Formula & Symmetry & Case & Method & Remark & Result \\
\hline
amorphous In-Ga mixed oxide with a molar In-to-Ga ratio of 1:5 & - & O atom (bonded to 1 In and 2 Ga at 1.83 to 2.13 Å), defect-free, melt-quenched sample 5 & r²SCAN with semicore states & such values missed their lab check; a learned potential made the glass & quadrupole coupling C_Q of ¹⁷O 5.09 MHz \\
clean monoclinic HfO$_{2}$(001) slab & - & F atom (bonded to W; one of 2 alike) of intact adsorbed WF6, at a coverage of 0.95/nm² & r²SCAN ΔSCF on r²SCAN+rVV10 geometries & its lab check passed, but had no case like this; the surface is metastable, as it has a lower form; at best metastable, as a reacted form is lower; a bond of the surface opens; less sure, as electrons probably drifted into a level that the hole pulls down & core-level F 1s binding energy (from the vacuum level of the adsorbate-free surface, calibrated to one measured line) 691.99 eV \\
zero-bias junction of FE Hf$_{0.5}$Zr$_{0.5}$O$_{2}$(001) (Pca2_1) with Ti-terminated TiN(111) on both sides & - & 8 cation planes thick, ordered alloy, rock-salt TiN strained to fit the film, abrupt single-domain model, polarization counted from cubic fluorite, with 1/2 O removed for each outermost cation at its top interface, at the top electrode & PBEsol with a finer k-mesh on r²SCAN+rVV10 geometries & the same calculation in r2SCAN+rVV10 missed its lab check; includes any change in the interface's bonding & change in the electron barrier on polarization switching (pointing away from the electrode minus toward it) 0.59 eV \\
amorphous In-Zn oxide (In:Zn = 1:3) & - & In atom (bonded to 6 O; 3.34 Å from the defect) at an O vacancy with one H 2.1 Å away (charge -1; as H on metal; the missing O was bonded to 2 In and 2 Zn; the metals nearest to the vacant site are Zn at 1.7 Å, In at 2.0 Å, Zn at 2.3 Å, In at 2.6 Å and Zn at 2.6 Å) & DFT-r2SCAN & such values missed their lab check, which had only other elements; a learned potential made the glass; it may ionize in a larger cell; metals trap two of the electrons, and in HSE06 such forms are almost never as stable as charge +1 & quadrupole coupling C_Q of ¹¹⁵In 133 MHz; field-gradient asymmetry η 0.03 \\
oxygen vacancy with H added, close to the interface between Al$_{2}$O$_{3}$ and In-terminated InP(001) & - & 0.1 Å into the amorphous Al2O3 from interface 1, the upper cation-terminated (001) face of InP against Al2O3 & HISS & one site in one model; includes a wider rearrangement of the stack; the passivant doesn't stay bonded at the defect; a nearby site is lower; a lower state of another sort isn't counted; not checked against measurements & binding energy (positive if bound) relative to a free H atom (Fermi level at mid-gap of InP) 3.63 eV \\
interstitial H in amorphous In-Ge oxide (In:Ge = 5:1) & - & 155-atom sample no. 1, Fermi level at the conduction band minimum, against ½H2 & DFT-r2SCAN & a learned potential made the glass; the activation energy is too high, to judge by measurements on In-Ga-Zn oxides & lowest formation energy plus long-range migration barrier (charge +1) -0.26 eV \\
gaseous NiCl2(NH3) & - & name: amminedichloronickel & G0W0@ωB97X-D3(BJ)//ωB97X-D3(BJ) & not checked against measurements & binding energy of occupied level 7 (counted from the highest, with levels of like energy grouped) 11.3 eV; binding energy of occupied level 8 (counted from the highest, with levels of like energy grouped) 11.4 eV; binding energy of occupied level 9 (counted from the highest, with levels of like energy grouped) 11.6 eV; binding energy of occupied level 10 (counted from the highest, with levels of like energy grouped) 11.7 eV; binding energy of occupied level 11 (counted from the highest, with levels of like energy grouped) 11.9 eV; binding energy of occupied level 12 (counted from the highest, with levels of like energy grouped) 11.9 eV \\
alpha-Al2O3 & R-3c & Re on Al's site, charge +1, spin 3/2, about C3 symmetry, nucleus: O with 3 Al at 1.88 to 2.07 Å and 1 Re at 2.02 Å, 2.02 Å from the atom with the most spin, mean of 3 alike & PBEsol on HSE06 geometries & - & isotropic ¹⁷O hyperfine coupling a -0.99 MHz; axial ¹⁷O hyperfine coupling b (A∥ = a + 2b) 2.18 MHz; quadrupole coupling eQVzz/h of ¹⁷O 2.63 MHz; net spin on the atom (in its Voronoi cell) 0.093 electrons \\